Calculated properties

[r2SCAN0] tetragonal MgSnGe2O4 (I4mm, tetragonal), external pressure of 1.5 GPa: computed Eg = 2.50 eV